1. MnYGe [Pnma]: r2SCAN+rVV10 magnetization M 0.0 μB per atom
2. SnMgTm [I4/mmm]: r2SCAN, from the optical spectrum intraband plasma energy ħω_p 3.24 eV
3. SnNaS2 [R-3m]: r2SCAN+rVV10 E_form -0.8 eV/atom
4. Ru3PrB2 [P6/mmm]: phonons alone in PBEsol, at 300 K electron mean free path λ (300 K) 4.0 nm
5. GaRhY [Pnma]: r2SCAN maximum zone-center phonon frequency without the nonanalytic correction 202 cm⁻¹, min. optical phonon freq. 61 cm⁻¹, ν(Y) for oscillation in unison with its own images 139 cm⁻¹
6. GaCu5P [P4/mmm]: r2SCAN, from the Fermi surface average plasma frequency 6.46 eV
7. Ga2Mg4Nd(061) slab [Cmmm]: r2SCAN surface energy per unit area 1.0 J/m2
8. tantalum disulfide [P63mc]: vdW-DF3-opt2 E_form -1.1 eV/atom; vs observed: TaS2 (hexagonal): formation enthalpy = -354 kJ/mol (298 K)
9. Ga2Cu2TeS3 [C2]: HSE06 E_form -0.6 eV/atom
10. Bi4SeS2 [R-3m]: r2SCAN+rVV10 magnetization M 0.0 μB per atom
11. tin monoxide [Pca21]: r2SCAN+rVV10 E_form -1.4 eV/atom; vs observed: SnO (P4/nmm): formation enthalpy = -68.4 kcal/mol (single crystal, 298 K)
12. Zr2HfO [C2/c]: r2SCAN+rVV10 D_calc 8.92 g/cc, decomposition energy ΔEd (compound minus competing phases) 7 meV per atom, E_coh per atom 6.91 eV/atom, total DOS at the Fermi energy 0.30 per eV per atom